Simulation summary

At the transition-state theory on optB88-vdW//r2SCAN+rVV10 (no better than guessing on published processes) level, the initial uptake of bis(cyclopentadienyl)dimethylhafnium with no inhibitor on bare copper(111) versus amorphous HfO2, OH coverage 6.7 nm⁻² (precursor at 10 Pa) (remark: r2SCAN+rVV10 missed its lab check on sticking probabilities; first steps on ideal surfaces, not a film's selectivity; one patch of a glass that a learned potential made; the limits are for a further step that takes 1 s or no time; this approach missed its lab check on selectivity; uptake on Cu(111) may be too high) shows a lower bound on log10(r_uptake on Cu(111) / r_uptake on HfO2) at 150 °C of -9.4, a lower bound on log10(r_uptake on Cu(111) / r_uptake on HfO2) at 250 °C of -6.0, a lower bound on log10(r_uptake on Cu(111) / r_uptake on HfO2) at 350 °C of -4.7, an upper bound on log10 of the uptake-rate ratio, Cu(111) to HfO2, at 150 °C of -4.0, an upper bound on log10 of the uptake-rate ratio, Cu(111) to HfO2, at 250 °C of -3.1 and an upper bound on log10 of the uptake-rate ratio, Cu(111) to HfO2, at 350 °C of -2.5.